DFT results

Crystal  Symmetry  Case  Method  Result
orthorhombic ZrGe3O8  No. 21  ε_biax = -2% in the (100) plane  PET-OMat-S (machine-learned potential)  energy difference ΔE with respect to the unstrained lattice 6.852 meV per atom; mean in-plane stress σ∥ (positive = tensile) -4.713 GPa
tetragonal IrCuHg2  No. 123  -  GGA-PBE  E_form 0.40 eV/atom